crystal & system & theory & remark & stacking energy relative to AcBbA BcCaB [meV per unit cell] & interlayer gap Δz between the interfacial atomic planes [angstrom] \\
\hline
bilayer of α-In2Se3 (fourfold side down) on α-In2Se3 (fourfold side up) in AcBbA AbBcA stacking & sites labeled bottom to top, uppercase for anions and lowercase for cations & rev-vdW-DF2 & not checked against measurements; a layer's own planes slip at some shifts, so it may keep its form only by symmetry; sensitive to the choice of valence shells & 93.11 & 3.827 \\